DFT results

Ag1 Au1 Hg2 S2 (P-1, triclinic) was studied in MACE-MPA-0 (machine-learned potential) (remark: doubtful: the cell and its end members may not have kept one structure), where its alloy formation enthalpy from the C2/m parent compounds AuHgS and AgHgS equals -8.800 meV/atom.